Calculated properties

a-Al2O3 (7.2 OH/nm²), surface O atom (bonded to H and 2 Al; donating an H bond to O; 2.5 Å below the adsorbate-free surface's top heavy atom) beside intact adsorbed HfF4, coverage 0.90 × 10¹⁴ cm⁻² by HSE06 ΔSCF on r2SCAN+rVV10 geometries (remark: its lab check passed, but had no case like this; one small patch, and a learned potential made the glass; the surface is metastable, as it has a lower form; a bond of the surface opens) → core-level O 1s binding energy (from the vacuum level of the adsorbate-free surface, calibrated to one measured line) 538.09 eV, core-level O 1s binding-energy shift (relative to the substrate's own line) 2.10 eV
non-crystalline SiO2 carrying 4.1 Si-CH3 terminations per nm² of surface, O atom (in a molecule with no bond to the surface; bonded to C) of intact adsorbed CF3COOH, coverage 0.69 × 10¹⁴ cm⁻² by HSE06 ΔSCF on r2SCAN+rVV10 geometries (remark: its lab check passed, but had no case like this; one small patch, and a learned potential made the glass) → core-level O 1s binding energy (from the vacuum level of the adsorbate-free surface, calibrated to one measured line) 537.76 eV, core-level O 1s binding-energy shift (relative to the substrate's own line) 0.48 eV
a-HfO2 (6.7 OH/nm²), surface O atom (bonded to H and Hf, and to C of the adsorbate; donating an H bond to O; 0.3 Å below the adsorbate-free surface's top heavy atom) beside intact adsorbed acetone, coverage 0.84 × 10¹⁴ cm⁻² by PBEsol ΔSCF on r2SCAN+rVV10 geometries (remark: its lab check passed, but had no case like this; one small patch, and a learned potential made the glass; a bond of the surface opens) → core-level O 1s binding energy (from the vacuum level of the adsorbate-free surface, calibrated to one measured line) 537.46 eV, core-level O 1s binding-energy shift (relative to the substrate's own line) 2.95 eV